Computed values

polar Pca2₁ Hf0.5Zr0.5O2 with cation-site fractions of 12.5% Y and 6.25% W (zero external stress, single Hf13Zr13Y4W2O64 SQS cell, concerted ferroelectric switching by O migration across the cation layers via Pbcm) was studied in r2SCAN (remark: the same calculation in r2SCAN+rVV10 missed its lab check; real films switch at far lower fields), where its forward-switching intrinsic Ec, from the steepest gradient of the energy–polarization path equals 18.3 MV/cm and its Ec (intrinsic, max. path slope, backward) equals 20.1 MV/cm.

Within PBEsol on r2SCAN+rVV10 geometries, a TiO2/GeO2 superlattice (anatase structure, (100) orientation) (2 and 2 cation planes in turn, stress-free, space group Pmna, the ideal anatase cell's axes) (remark: this method missed its lab check) is found to have a high-frequency dielectric constant along a of 5.27, an optical dielectric constant along the b axis of 5.40 and an ε∞ along c of 5.24.

the intermediate in the aqueous cleavage of the Zn-O bond of Zn(OH)(H2O)2-OZn(OH)(H2O)2 (a cluster model of an oxide of In, Ga, Zn or Sn, such as IGZO or ITO) by Cl⁻ (3 further explicit waters, etchant at 1 mol/L, a path on which the metal first binds the new group; at this point: with the bond whole and a new group other than water on the metal) was studied in ωB97M-V/SMD//B3LYP-D4, where its Wiberg bond order (WBO) of the new zinc–chlorine bond equals 0.28.

a single interstitial Ta atom in a-SiO2 (+3 charge state, Fermi level at the middle of the gap, averaged over supercells using the most stable site in each) was studied in PBEsol on r2SCAN geometries (remark: not checked against measurements; a learned potential made the glass), where its solution energy with bulk tantalum as the reference state equals 6.28 eV and its solution energy (atomic Ta reference) equals -2.66 eV.

An O atom (bonded to 1 In and 2 Ga at 1.81 to 2.10 Å) in amorphous ternary oxide containing indium and gallium in a mole ratio of 1 to 2 (pristine, quenched model 4) was studied in HSE06 on r2SCAN geometries (remark: such values missed their lab check; a learned potential made the glass), where its ¹⁷O QCC (C_Q) equals 6.07 MHz.

Within HSE06 ΔSCF on r2SCAN+rVV10 geometries, an N atom (in Cl3H2NTa; bonded to 2 H and Ta) of the adsorbed product of the step O-TaCl4* + NH3 → O-TaCl3(NH2)* + HCl (earlier: TaCl5 binds at O-H and loses Cl as HCl) on α-cristobalite SiO2(101) with 4.9 Q³ silanols/nm² (adsorbate coverage of 0.61 per nm²) (remark: its lab check passed, but had no case like this; the product may have lower forms) is found to have a N 1s BE (vs. E_vac of the adsorbate-free surface, one-point calibration to experiment) of 404.61 eV.

A Ga atom (bonded to 1 O at 1.89 Å and 3 N at 1.89 to 1.95 Å; bonded to the added O; 1.5 Å into the GaN from the interface at the N face (000-1) of GaN) at an N dangling bond (backed by three Ga) with O in place of the N (charge 0; 1.1 Å into the GaN from the interface at the N face (000-1) of GaN) in a stack of GaN with SiO2 films on its polar faces was studied in HSE06 ΔSCF (remark: atoms' shifts narrowly missed their lab check; one small model of the interface), where its ΔEB(Ga 2p) relative to the same atom in the defect-free system equals 0.22 eV.

A C atom (bonded to 1 C at 1.56 Å and 3 Si at 1.92 to 1.95 Å; 1.7 Å from the defect's centre; 5.5 Å into the 4H-SiC from the interface) at a Si vacancy (charge +1; spin moment 1 μB; 6.8 Å into the 4H-SiC from the interface) in a stack of SiO2 on 4H-SiC(11-20) was studied in HSE06 ΔSCF (remark: atoms' shifts narrowly missed their lab check; one small model of the interface; the mean of any spin-split line; atoms move off their sites), where its C 1s binding energy minus its average over interior sites of the 4H-SiC without the defect equals 1.10 eV.

An O atom (bonded to 1 In and 3 Zn; 3.88 Å from the defect) at an O vacancy (charge 0; the missing O was bonded to 3 In and 1 Zn; nearest metals In at 1.8 Å, In at 2.0 Å, Zn at 2.5 Å, In at 2.7 Å and In at 3.5 Å) in amorphous ternary oxide containing indium and zinc in a mole ratio of 1 to 3 was studied in r2SCAN (remark: not checked against measurements; a learned potential made the glass; it may ionize in a larger cell; with the core hole its sign may differ), where its O 1s XPS binding energy shift (initial-state approximation) referenced to the mean of all O sites in the defect-free film equals -0.08 eV and its initial-state O 1s core-level binding energy shift relative to the same atom in the defect-free structure equals 0.03 eV.

Within r2SCAN, interstitial Pt in wurtzite BeO (P63mc) (in the lowest form on its migration path) (remark: a rival form or path lies close; not checked against measurements) is found to have a lowest principal value of the force dipole tensor at defect charge q = 0 (positive when it dilates the crystal) of 29.9 eV, a middle principal value of the elastic dipole tensor Pij at q = 0 (positive = expands the crystal) of 31.4 eV and a maximum eigenvalue of the elastic dipole tensor Pij for q = 0 (positive = expansive) of 47.1 eV.

An O atom (bonded to 1 Ga and 2 Zn; 3.04 Å from the defect) at interstitial H (charge -1; as a hydroxyl; nearest metals Zn at 2.4 Å, Zn at 2.4 Å, Zn at 2.4 Å, Zn at 2.7 Å and Ga at 2.9 Å) in amorphous ternary oxide containing gallium and zinc in a mole ratio of 1 to 2 was studied in r2SCAN (remark: not checked against measurements; a learned potential made the glass; it may ionize in a larger cell; metals trap two of the electrons, and in HSE06 such forms are almost never as stable as charge +1; includes a lasting rearrangement of the glass; without the cell's charged background, about 0.2 eV higher per unit of positive charge; with the core hole its sign may differ), where its O 1s XPS binding energy shift (initial-state approximation) referenced to the mean of all O sites in the defect-free film equals -0.50 eV and its initial-state O 1s core-level binding energy shift relative to the same atom in the defect-free structure equals -0.01 eV.

Within r2SCAN-D4/SMD//B3LYP-D4, W-N scission by HF at an oxidized W nitride surface (aqueous, cluster model WO2(OH)-NHWO2OH) (3 additional explicit waters, etchant concentration 1 mol/L, via initial coordination of the entering group to the metal) (remark: this method missed its lab check; the change with temperature is unreliable; the metal has fewer neighbors than in many solids, so may react far more easily than its film; the metal may hold too few waters; ωB97M-V's barriers on metals are below measured ones; forms with a further bridge, which can be much lower, were left out) is found to have a log10 of the pseudo-first-order Eyring rate constant per bond in s⁻¹ at 80 °C and 1 mol/L etchant of 11.5.